First-principles data

HSE06 on r2SCAN geometries gives a Zn atom (neighbours O at 1.94, 2.00 and 2.02 Å; H at 1.61 Å; nearest metal In at 2.85 Å; 1.61 Å from the defect) at an O vacancy with one H 4.0 Å away (charge -1; as H on metal; the missing O was bonded to 4 Zn; the metals nearest to the vacant site are In at 1.9 Å, Zn at 2.0 Å, Zn at 2.0 Å, Zn at 2.0 Å and In at 3.2 Å) in a-In-Zn-O (cation ratio In:Zn = 1:5) (remark: such values missed their lab check; a learned potential made the glass; it may ionize in a larger cell; metals trap two of the electrons, and in HSE06 such forms are almost never as stable as charge +1) a ⁶⁷Zn quadrupole coupling constant (C_Q) of 11.5 MHz and an asymmetry parameter of the nuclear quadrupole interaction of 0.87.

HSE06 on r2SCAN geometries gives a Zn atom (bonded to 4 O; 3.40 Å from the defect) at interstitial H (charge -1; as H on metal; nearest metals Ga at 1.6 Å, Ga at 2.0 Å, Ga at 2.5 Å, Ga at 3.1 Å and Zn at 3.4 Å) in a-Ga-Zn-O (cation ratio Ga:Zn = 2:1) (remark: such values missed their lab check; a learned potential made the glass; usually not the lowest form at this charge; the sign means little, as η is near 1) a ⁶⁷Zn quadrupole coupling constant (C_Q) of -22.8 MHz.

HSE06 on r2SCAN geometries predicts that a Zn atom (bonded to 3 O; to 4 O without the defect; 2.32 Å from the defect) at an O vacancy (charge 0; the missing O was bonded to 1 In and 2 Zn; nearest metals Zn at 1.7 Å, In at 1.8 Å, Zn at 2.3 Å, Zn at 3.4 Å and Zn at 3.5 Å) in a-In-Zn-O (cation ratio In:Zn = 1:1) (remark: such values missed their lab check; a learned potential made the glass; the structure isn't a minimum in HSE06) has a ⁶⁷Zn quadrupole coupling constant (C_Q) of 45.4 MHz.

r²SCAN predicts that a Zn atom (bonded to 4 O; 3.55 Å from the defect) at an O vacancy (charge 0; the missing O was bonded to 4 Zn; nearest metals Zn at 1.5 Å, Zn at 1.8 Å, Zn at 1.9 Å, Zn at 2.5 Å and Zn at 3.3 Å) in a-Ga-Zn-O (cation ratio Ga:Zn = 1:5) (remark: such values missed their lab check; a learned potential made the glass) has a ⁶⁷Zn quadrupole coupling constant (C_Q) of 16.6 MHz and an asymmetry parameter of the nuclear quadrupole interaction of 0.68.

LAK on r2SCAN geometries predicts that a Zn atom (bonded to 4 O; to 5 O without the defect; 3.98 Å from the defect) at an O vacancy holding two H (charge 0; as two H on metals; the missing O was bonded to 1 Ga and 3 Zn; nearest metals Zn at 2.0 Å, Ga at 2.2 Å, Zn at 2.3 Å, Zn at 2.3 Å and Ga at 3.3 Å) in a-Ga-Zn-O (cation ratio Ga:Zn = 1:2) (remark: such values missed their lab check; a learned potential made the glass) has a ⁶⁷Zn quadrupole coupling constant (C_Q) of 19.0 MHz.

r²SCAN gives a Zn atom (bonded to 4 O and 1 H; to 4 O without the defect; 1.77 Å from the defect) at an O vacancy holding one H (charge -1; as H on metal; the missing O was bonded to 1 In, 1 Ga and 2 Zn; nearest metals Ga at 1.8 Å, Zn at 2.1 Å, In at 2.4 Å, Zn at 2.7 Å and Ga at 3.2 Å) in In-Ga-Zn oxide (amorphous, 3:2:1 metal atomic ratio) (remark: such values missed their lab check; a learned potential made the glass; it may ionize in a larger cell; metals trap two of the electrons, and in HSE06 such forms are almost never as stable as charge +1) a ⁶⁷Zn quadrupole coupling constant (C_Q) of -19.2 MHz and an asymmetry parameter of the nuclear quadrupole interaction of 0.72.

r²SCAN predicts that a Zn atom (bonded to 4 O at 1.88 to 1.99 Å) in a-In-Zn-O (cation ratio In:Zn = 2:1) (pristine structure from quench run 7) (remark: such values missed their lab check; a learned potential made the glass) has a ⁶⁷Zn quadrupole coupling constant (C_Q) of -21.6 MHz and an asymmetry parameter of the nuclear quadrupole interaction of 0.72.

HSE06 on r2SCAN geometries predicts that a Zn atom (bonded to 4 O at 1.96 to 2.10 Å) in In-Ga-Zn oxide (amorphous, 1:1:4 metal atomic ratio) (pristine structure from quench run 6) (remark: such values missed their lab check; a learned potential made the glass) has a ⁶⁷Zn quadrupole coupling constant (C_Q) of 17.9 MHz.

LAK on r2SCAN geometries gives a Zn atom (bonded to 4 O; 3.62 Å from the defect) at interstitial H (charge +1; as a hydroxyl; nearest metals Ga at 2.4 Å, Ga at 2.5 Å, Zn at 2.8 Å, In at 3.4 Å and Zn at 3.5 Å) in amorphous In-Ga-Zn oxide (In:Ga:Zn = 1:3:6) (remark: such values missed their lab check; a learned potential made the glass) a ⁶⁷Zn quadrupole coupling constant (C_Q) of -18.4 MHz.

HSE06 on r2SCAN geometries gives a Zn atom (bonded to 4 O and 1 H; to 5 O without the defect; 2.13 Å from the defect) at interstitial H (charge -1; as H on metal; nearest metals Zn at 1.5 Å, Zn at 1.8 Å, Zn at 2.1 Å, Zn at 2.7 Å and Zn at 3.1 Å) in a-In-Zn-O (cation ratio In:Zn = 1:3) (remark: such values missed their lab check; a learned potential made the glass; usually not the lowest form at this charge; the sign means little, as η is near 1) a ⁶⁷Zn quadrupole coupling constant (C_Q) of 25.0 MHz.

r²SCAN predicts that a Zn atom (bonded to 4 O; 3.91 Å from the defect) at interstitial H (charge -1; as H on metal; nearest metals In at 1.8 Å, In at 2.2 Å, Zn at 2.4 Å, Ga at 3.1 Å and Ga at 3.3 Å) in amorphous InGaZnO4 (remark: such values missed their lab check; a learned potential made the glass; usually not the lowest form at this charge; includes a lasting rearrangement of the glass) has a ⁶⁷Zn quadrupole coupling constant (C_Q) of 25.0 MHz and an asymmetry parameter of the nuclear quadrupole interaction of 0.57.

r²SCAN gives a Zn atom (bonded to 4 O; 3.25 Å from the defect) at an O vacancy (charge +2; the missing O was bonded to 1 In and 2 Ga; nearest metals Ga at 2.0 Å, In at 2.4 Å, Ga at 3.0 Å, Ga at 3.1 Å and Ga at 3.2 Å) in In-Ga-Zn oxide (amorphous, 1:2:1 metal atomic ratio) (remark: such values missed their lab check; a learned potential made the glass) a ⁶⁷Zn quadrupole coupling constant (C_Q) of -34.8 MHz and an asymmetry parameter of the nuclear quadrupole interaction of 0.50.

r²SCAN gives a Zn atom (bonded to 5 O at 1.86 to 2.35 Å) in a-Ga-Zn-O (cation ratio Ga:Zn = 1:1) (pristine structure from quench run 8) (remark: such values missed their lab check; a learned potential made the glass) a ⁶⁷Zn quadrupole coupling constant (C_Q) of -31.9 MHz and an asymmetry parameter of the nuclear quadrupole interaction of 0.84.

HSE06 on r2SCAN geometries gives a Zn atom (bonded to 3 O at 1.91 to 1.93 Å) in amorphous In-Ga-Zn oxide (In:Ga:Zn = 1:4:1) (defect-free, quenched sample 4) (remark: such values missed their lab check; a learned potential made the glass) a ⁶⁷Zn quadrupole coupling constant (C_Q) of 48.0 MHz.

LAK on r2SCAN geometries gives a Zn atom (bonded to 3 O; to 4 O without the defect; 2.64 Å from the defect) at an O vacancy holding one H (charge +1; as H on metal; the missing O was bonded to 2 Ga and 1 Zn; nearest metals Ga at 2.0 Å, Ga at 2.0 Å, Zn at 2.6 Å, Ga at 3.1 Å and Ga at 3.3 Å) in a-Ga-Zn-O (cation ratio Ga:Zn = 5:1) (remark: such values missed their lab check; a learned potential made the glass) a ⁶⁷Zn quadrupole coupling constant (C_Q) of 43.4 MHz.

r²SCAN gives a Zn atom (bonded to 4 O; 2.83 Å from the defect) at an O vacancy holding two H (charge +2; as one H on metal and a hydroxyl; the missing O was bonded to 1 In and 3 Zn; nearest metals Zn at 1.9 Å, Zn at 2.0 Å, In at 2.2 Å, Zn at 2.2 Å and Zn at 2.8 Å) in a-In-Zn-O (cation ratio In:Zn = 1:2) (remark: such values missed their lab check; a learned potential made the glass) a ⁶⁷Zn quadrupole coupling constant (C_Q) of 30.8 MHz and an asymmetry parameter of the nuclear quadrupole interaction of 0.33.